Simulation summary

| formula | symmetry | case | theory | remark | result |
|---|---|---|---|---|---|
| zinc-blende CdTe | F-43m | In on Cd's site next to interstitial H, charge 0, atom: Te with 1 In at 2.83 Å and 3 Cd at 2.86 to 2.87 Å, 2.8 Å from the defect | HSE06 ΔSCF on r²SCAN geometries | such values missed their lab check, which had only other elements | binding-energy shift of the Te 3d photoemission peak from its position in the defect-free material 0.10 eV |
| diamond cubic Si | Fd-3m | Se_Si–Te_Si center, charge +2, atom: Te with 3 Si at 2.58 Å, part of the defect | r²SCAN ΔSCF | such values missed their lab check, which had only other elements; one k-point can split like atoms by about 0.3 eV | Te 3d core-level binding energy shift relative to substitutional Te on the Si site in charge state +2 -0.78 eV; initial-state contribution to the Te 3d core-level shift relative to substitutional Te on the Si site in charge state +2 -0.92 eV; final-state component of the Te 3d CLS (vs. Te_Si with q = +2) 0.14 eV |